Calculated properties

With DFT-r2SCAN, we obtain for orthorhombic Ga4Ca3 (space group Immm) a volume of 24.7 Å³/atom.

Calculations on tetragonal AlZn2CuSe4 (space group I-4) (temperature: 300) with Boltzmann equation in the hybrid HSE06 yield a κl,avg (HSE06, T = 300 K) of 7.77 W/mK, a lattice contribution to the thermal conductivity at 300 K, minimized over direction (Boltzmann equation, HSE06 hybrid functional) of 7.52 W/mK, a ratio of maximum to minimum directional lattice thermal conductivity at 300 K from the Boltzmann transport equation with HSE06 of 1.05, a mean relative phonon linewidth at 300 K (HSE06) of 1.3 % and an off-diagonal fraction κOD/κL at 300 K from phonon Boltzmann transport at the HSE06 level of 1.48 %.

With DFT-r2SCAN, we obtain for rhombohedral Au2Pt3 (space group R-3m) (remark: the magnetic order is undecided) a largest site-resolved magnetic moment of 0.42 μB, a magnetic polarization J of 0.13 T, a magnitude of the spin polarisation P at the Fermi energy of 8 % and an E(lowest non-FM order) − E(FM) of 0.0 meV per magnetic atom.

With HSE06, on the structure from r²SCAN, we obtain for orthorhombic BiCd2O6As (space group Cmc21) a high-frequency dielectric constant (HSE06) of 3.90.

Calculations on Sc3AlN2 (space group P63/mmc) with r²SCAN with the coupling to phonons yield a Sommerfeld constant from r2SCAN with any spin-orbit coupling correction included of 7.48 mJ/(mol K²).

With DFT-r2SCAN, we obtain for orthorhombic MgCa3Te4 (space group Cmmm) a r2SCAN Boltzmann-transport lattice thermal conductivity κl along the best-conducting direction at 300 K of 3.96 W/mK.

Calculations on Tm3AsS2 (space group Immm) with DFT-r2SCAN (remark: 4f levels left out) yield a calculated band gap of 0.00 eV.

Calculations on BaGaBi2 (space group I4/mmm) with DFT-r2SCAN yield an E_f of -0.55 eV/atom.

Calculations on the (121) facet of tetragonal Sn2BeMgP4 (space group I-4) with r²SCAN+rVV10 yield a γ_surf of 1.00 J m⁻².

With DFT-HSE06, we obtain for MgHg2S3 (space group Imm2) a calculated minimum direct energy gap of 1.54 eV.

Calculations on triclinic Cu3Li2 (space group P-1) with DFT-PBEsol yield a mass per unit volume of 5.23 g cm⁻³, an energy relative to competing phases of 11 meV atom⁻¹ and a Fermi-level density of states of 0.32 per eV per atom.

Calculations on Mg2HgS3 (space group Cmc21) (temperature: 600, bands: hse06, carriers: electrons, doping: 19) with r²SCAN's bands fitted to HSE06's (with spin-orbit coupling) yield an electronic band gap used (HSE06 hybrid functional, spin-orbit effects included) of 3.00 eV.

Calculations on trigonal InPt2Se3 (space group P-3m1) with DFT-r2SCAN yield a mass per unit volume of 9.47 g cm⁻³, an energy relative to competing phases of 13 meV atom⁻¹, an energy of cohesion of 4.07 eV/atom and a Fermi-level density of states of 0.23 per eV per atom.

Calculations on SiSe2 (space group P42/nmc) with full matrix elements in PBEsol, on HSE06's bands yield a hole mobility calculated with full matrix elements of 19 cm² V⁻¹ s⁻¹.

With r²SCAN+U, we obtain for orthorhombic NiGd2BaO5 (space group Immm) a net magnetization of 0.00 μ_B/atom.

Calculations on rhombohedral Cr3ScMg2S8 (space group R-3m) with DFT-r2SCAN yield a net magnetization of 0.00 μ_B/atom.

Calculations on orthorhombic SnHo3Te2 (space group Immm) with optB86b-vdW (remark: 4f levels left out) yield a calculated band gap of 0.00 eV.

Calculations on rhombohedral ZnY2Te (space group R-3m) (spin-orbit: if heavy) with the Boltzmann equation for a metal (on r²SCAN's electron-phonon coupling, with PBEsol's spin-orbit correction) yield a ρph(300 K) from r2SCAN with any SOC correction of 49.63 μΩ-cm, a ρel-ph (T = 300 K, lowest-resistivity direction) of 43.31 μΩ-cm, a ρ_max/ρ_min over crystal directions of 1.62, an electronic mean free path ℓ at T = 300 K from r²SCAN, with any spin–orbit coupling correction included of 4.7 nm, an electron Drude lifetime τD at T = 300 K from r2SCAN, with spin–orbit correction if any of 8.8 fs and a ρ(300 K) for 8 nm × 8 nm wire (r2SCAN, SOC-corrected where applicable) of 60.8 μΩ-cm.

With r²SCANh, we obtain for tetragonal Zr2SrRaO6 (space group P4/mmm) a calculated minimum direct energy gap of 4.93 eV, a calculated band gap with SOC of 4.63 eV, a mass per unit volume of 6.70 g cm⁻³ and an energy relative to competing phases of 24 meV atom⁻¹.

With PBEsol, with the gap widened to HSE06's, we obtain for I-WCu2S4 an optical dielectric constant ε∞ with the gap opened to match HSE06 of 6.1 and a static relative permittivity εr with the bandgap opened to match HSE06 of 6.5.

Calculations on the (10-17) facet of layered CrLiO2 (space group R-3m) with r²SCAN+U yield a γ_surf of 1.31 J m⁻².

Calculations on Sc5Rh2In4 (space group Pbam) with DFT-r2SCAN yield a mean imaginary relative permittivity ε″ due to interband transitions in the 800–2500 nm range of 35.4, an average C_abs/V of a small sphere in water (λ = 700–1350 nm) of 6.3 μm² per μm³ and an average C_abs/V of a small sphere in water (λ = 400–700 nm) of 15.6 μm² per μm³.

Calculations on triclinic SnK2Se3 (space group P-1) with r²SCAN+rVV10 yield an E_f of -1.04 eV/atom.

With DFT-r2SCAN, we obtain for monoclinic In3PTe3 (space group Cc) an E_f of -0.41 eV/atom.